Computed values

SiH4* on Ru(10-15) at an acac precoverage of 1.8 nm⁻² (1.69 nm² cell, acac: acetylacetonate) was studied in r2SCAN+rVV10//rev-vdW-DF2 (remark: the same calculation in rev-vdW-DF2 missed its lab check on clean surfaces; an adsorbed state may be short-lived; it may split as it lands), where its adsorption energy (negative values indicate binding) equals -3.66 eV.

CH3 adsorbed on Al/Co-terminated CoAl(110) precovered with 7.7 CH3 per nm² (0.91 nm² cell) was studied in RPBE//rev-vdW-DF2 (remark: the same calculation in rev-vdW-DF2 missed its lab check on clean surfaces; the program warned about an electronic state), where its adsorption energy (negative values indicate binding) equals -0.61 eV and its E_ads − E_ads(clean surface), positive if weaker equals 1.08 eV.

Within HSE06-D3//r2SCAN+rVV10, WCl5 on the clean bixbyite Y2O3(111) surface (coverage 0.52 per nm², intact) (remark: not checked against measurements) is found to have an E_ads (negative for stable adsorption) of -4.69 eV.

SiI4 on Si-terminated HfSi(210) (b < c < a setting) was studied in RPBE//rev-vdW-DF2 (remark: the same calculation in rev-vdW-DF2 missed its lab check; an adsorbate has partly split; a pose with a barely broken bond is lower; some starts fell apart, so it may be short-lived), where its adsorption energy (negative values indicate binding) equals -1.34 eV and its formation energy E_f with respect to gaseous HI, SiH4 and H2 equals -3.66 eV.

CH3CH2OH adsorbed on F-precovered Rh(111) with 9.9 F atoms per nm² (1.01 nm² cell) was studied in optB88-vdW//rev-vdW-DF2 (remark: the same calculation in rev-vdW-DF2 missed its lab check on clean surfaces), where its adsorption energy (negative values indicate binding) equals -1.77 eV and its E_ads − E_ads(clean surface), positive if weaker equals -0.96 eV.

Zr(NMe2)4 adsorbed on β-Si3N4(0001) with 6.0 OH and 6.0 NH per nm² (coverage 0.67 per nm², intact) was studied in ωB97M-V//r2SCAN+rVV10 (remark: not checked against measurements; the surface is metastable, as it has a lower form; at best metastable, as a reacted form is lower in r2SCAN+rVV10), where its E_ads (negative for stable adsorption) equals -1.08 eV.

Within HSE06-D3//r2SCAN+rVV10, SiMe4 adsorbed on GaN(0001), with OH on three in four of the top Ga atoms and H2O on the rest (coverage 0.95 per nm², intact) (remark: not checked against measurements; the slab has an unscreened polarization field; the surface is metastable, as it has a lower form) is found to have an E_ads (negative for stable adsorption) of -0.42 eV.

Within HSE06-D3//r2SCAN+rVV10, Ta(NtBu)(NEt2)3 adsorbed on bare hexagonal La2O3(0001) (coverage 0.62 per nm², intact) (remark: not checked against measurements) is found to have an E_ads (negative for stable adsorption) of -2.50 eV.

SiH2I2 adsorbed on Ni/Si-terminated NiSi(111) precovered with 1.7 CH2CHCH2 per nm² (1.16 nm² cell) was studied in rev-vdW-DF2 (remark: this method missed its lab check on clean surfaces; an adsorbed state may be short-lived; it may split as it lands), where its adsorption energy (negative values indicate binding) equals -0.64 eV.

SiH3N(CH3)2 adsorbed on Ru/Si-terminated CsCl-type RuSi(110) precovered with 2.1 tmm per nm² (0.97 nm² cell, tmm: trimethylenemethane) was studied in rev-vdW-DF2 (remark: this method missed its lab check on clean surfaces; an adsorbed state may be short-lived; it may split as it lands), where its adsorption energy (negative values indicate binding) equals -1.85 eV and its E_ads − E_ads(clean surface), positive if weaker equals 0.26 eV.

Cl adsorbed at the Si termination of IrSi(011) (b < a < c axis convention) in the presence of 5.1 pre-adsorbed OH per nm² (1.57 nm² cell) was studied in optB88-vdW//rev-vdW-DF2 (remark: the same calculation in rev-vdW-DF2 missed its lab check on clean surfaces), where its adsorption energy (negative values indicate binding) equals -2.82 eV and its E_ads − E_ads(clean surface), positive if weaker equals 0.78 eV.

Within optB88-vdW//rev-vdW-DF2, NH3 adsorbed on Mo(321) precovered with 10.8 F per nm² (1.11 nm² cell) (remark: the same calculation in rev-vdW-DF2 missed its lab check on clean surfaces) is found to have an adsorption energy (negative values indicate binding) of -0.85 eV and an E_ads − E_ads(clean surface), positive if weaker of 0.34 eV.